r2SCAN meta-GGA predicts that a complex of a vanadium-for-Si substitution and a Si-on-C antisite in 4H-silicon carbide (most favourable atomic arrangement for each defect charge) (remark: not checked against measurements) has a V_rel (q = +1, E_F = VBM) of 15.3 Å^3, a relaxation volume for q = +1, E_F at the CBM of 15.6 Å^3, a gradient of formation energy against tensile biaxial strain, (001) plane, charge +1, p-type limit (E_F at VBM) of -563 meV/% and a formation energy change per unit tensile strain under [100] uniaxial stress, q = +1, E_F at the valence band maximum of -225 meV/%.
HSE06 hybrid DFT gives Si on Al's site next to Zn on Al's site in alpha-Al2O3 (space group R-3c) (in its lowest form at each charge) (remark: not checked against measurements) a relaxation volume in charge state 0 of 1.9 Å^3, a slope of the defect formation energy versus biaxial strain in the (001) plane (tensile positive) for charge state 0 of -52 meV/% and a strain derivative of the defect formation energy under uniaxial tension along [100], charge state 0 of -18 meV/%.
HSE06 hybrid DFT predicts that a complex of the O self-interstitial and a S-for-O substitution in low quartz (silica) (most favourable atomic arrangement for each defect charge) (remark: not checked against measurements) has a relaxation volume in charge state 0 of 40.8 Å^3, a slope of the defect formation energy versus biaxial strain in the (001) plane (tensile positive) for charge state 0 of -127 meV/%, a strain derivative of the defect formation energy for uniaxial stress along [100] (tensile strain positive), charge state 0, minimum over defect orientations of -72 meV/% and a strain sensitivity of the defect formation energy under [100] uniaxial tensile stress, signed maximum over orientations (q = 0) of -53 meV/%.
DD-r²SCAN gives a complex of a Sc-for-Hf substitution and a F-for-O substitution in monoclinic hafnium oxide (space group P21/c) (most favourable atomic arrangement for each defect charge) (remark: not checked against measurements) a V_rel (q = -1, E_F = VBM) of 4.1 Å^3 and a relaxation volume for q = -1, E_F at the CBM of 2.8 Å^3.
DD-r²SCAN gives C on O's site next to Mo on In's site in bixbyite In2O3 (space group Ia-3) (in its lowest form at each charge) (remark: not checked against measurements) a V_rel (q = +1, E_F = VBM) of -1.5 Å^3, a relaxation volume for q = +1, E_F at the CBM of 4.2 Å^3, a minimum dE_f/dε over defect orientations for biaxial tensile strain in the (001) plane, q = +1, E_F at the VBM of 14 meV/%, an upper bound over defect orientations of the formation energy change per unit tensile biaxial strain in the (001) plane, charge +1, Fermi level at VBM of 22 meV/%, a strain sensitivity of the defect formation energy under [110] uniaxial tensile stress, signed minimum over orientations (q = +1, Fermi level at VBM) of -19 meV/% and an upper limit over orientations of the formation energy vs. tensile strain slope, uniaxial stress along [110], charge +1, Fermi energy at the valence band edge of 29 meV/%.
r²SCAN (VASP) predicts that As on Ag's site at the coherent twin boundary on (111) in Ag (space group Fm-3m) has a relaxation volume far from the fault of -3.2 Å^3.
HSE06 hybrid DFT gives a complex of a Ti-for-Hf substitution and a Mg-for-Hf substitution in HZO (space group Pc) (chemically ordered alloy, most stable configuration at every charge state) (remark: not checked against measurements) a relaxation volume in charge state 0 of -1.8 Å^3, a slope of the defect formation energy versus biaxial strain in the (001) plane (tensile positive) for charge state 0 of 29 meV/% and a strain derivative of the defect formation energy under uniaxial tension along [100], charge state 0 of 8 meV/%.
DD-r²SCAN gives a complex of a Si-for-B substitution and a S-for-N substitution in boron nitride (space group F-43m) (most favourable atomic arrangement for each defect charge) (remark: the pair may not be bound; not checked against measurements) a V_rel (q = +1, E_F = VBM) of 16.8 Å^3, a relaxation volume for q = +1, E_F at the CBM of 17.4 Å^3, a gradient of formation energy against tensile biaxial strain, (001) plane, charge +1, p-type limit (E_F at VBM) of -677 meV/%, a strain sensitivity of the defect formation energy under [110] uniaxial tensile stress, signed minimum over orientations (q = +1, Fermi level at VBM) of -371 meV/% and an upper limit over orientations of the formation energy vs. tensile strain slope, uniaxial stress along [110], charge +1, Fermi energy at the valence band edge of -312 meV/%.
DFT (PBEsol) predicts that a C interstitial in nickel (in the lowest-energy configuration along its migration path) (remark: the same calculation in RPBE missed its lab check) has an Ω_rel of 7.2 Å^3.
r2SCAN meta-GGA gives Mg on Sc's site next to a vacancy of Sc in cubic Sc2O3 (space group Ia-3) (in the lowest form on its migration path) (remark: the pair may not be bound; a rival form or path lies close; an unsure charge correction; not checked against measurements) a V_rel (q = -4, E_F = VBM) of 11.1 Å^3 and a relaxation volume for q = -4, E_F at the CBM of 5.8 Å^3.
HSEsol predicts that Al on Si's site next to P on Si's site in Si2N2O (space group Cmc21) (in its lowest form at each charge) (remark: not checked against measurements) has a relaxation volume in charge state 0 of 1.5 Å^3, a slope of the defect formation energy versus biaxial strain in the (001) plane (tensile positive) for charge state 0 of -32 meV/% and a strain derivative of the defect formation energy under uniaxial tension along [100], charge state 0 of -22 meV/%.
HSE06 hybrid DFT gives a complex of a La vacancy defect and a Hf-for-La substitution in hexagonal lanthanum oxide (space group P-3m1) (most favourable atomic arrangement for each defect charge) (remark: not checked against measurements) a relaxation volume in charge state 0 of 6.6 Å^3, a slope of the defect formation energy versus biaxial strain in the (001) plane (tensile positive) for charge state 0 of -105 meV/%, a strain derivative of the defect formation energy for uniaxial stress along [100] (tensile strain positive), charge state 0, minimum over defect orientations of -28 meV/% and a strain sensitivity of the defect formation energy under [100] uniaxial tensile stress, signed maximum over orientations (q = 0) of -7 meV/%.